Relaxed structures from a DFT study of these cases:
- solid Mn2(C8H6)(CO)6 (C8H6 has SMILES C1=CC2=CC=CC2=C1); molecular crystal
- gaseous Mn2(C8H6)(CO)6 (C8H6 has SMILES C1=CC2=CC=CC2=C1)

They can include metastable forms, forms that only their symmetry keeps from distorting, and reference structures, such as a clean host or a free molecule. Many lattices were held, and may come from another functional.

The crystal (Mn2(C8H6)(CO)6), relaxed in rev-vdW-DF2 with the lattice free:
{"group": "P-1", "cell": {"a": 6.698, "b": 6.915, "c": 8.225, "alpha": 74.16, "beta": 77.68, "gamma": 65.77}, "sites": [["C", "2i", 0.0091, 0.2599, 0.3828], ["C", "2i", 0.0488, 0.8928, 0.4765], ["C", "2i", 0.1496, 0.1388, 0.2578], ["C", "2i", 0.1647, 0.9191, 0.3069], ["C", "2i", 0.2126, 0.6918, 0.9181], ["C", "2i", 0.2467, 0.0548, 0.7753], ["C", "2i", 0.4418, 0.7138, 0.6334], ["H", "2i", 0.0341, 0.5689, 0.6242], ["H", "2i", 0.2261, 0.2076, 0.1383], ["H", "2i", 0.2593, 0.7919, 0.2361], ["Mn", "2i", 0.1698, 0.866, 0.717], ["O", "2i", 0.2388, 0.5736, 0.0512], ["O", "2i", 0.2943, 0.1759, 0.8195], ["O", "2i", 0.3837, 0.3872, 0.4256]]}

A free molecule (14 C, 6 H, 2 Mn and 6 O atoms), relaxed in rev-vdW-DF2:
28
pbc="F F F"
H 1.676 2.811 -0.137
H -1.676 -2.811 0.137
H 2.766 0.356 -0.279
H -1.001 2.617 0.058
H 1.001 -2.617 -0.058
H -2.766 -0.356 0.279
O 1.52 3.057 -3.518
O 1.517 -1.183 -3.58
O -2.207 1.053 -3.247
O -1.52 -3.057 3.518
O -1.517 1.183 3.58
O 2.207 -1.053 3.247
C 1.065 2.202 -2.866
C 1.065 -0.341 -2.914
C -1.172 1.002 -2.714
C -1.065 -2.202 2.866
C -1.065 0.341 2.914
C 1.172 -1.002 2.714
C 1.118 1.878 -0.107
C -1.118 -1.878 0.107
C 1.705 0.577 -0.206
C -0.308 1.785 -0.025
C 0.308 -1.785 0.025
C -1.705 -0.577 0.206
C 0.63 -0.378 -0.056
C -0.63 0.378 0.056
Mn 0.39 0.924 -1.844
Mn -0.39 -0.924 1.844
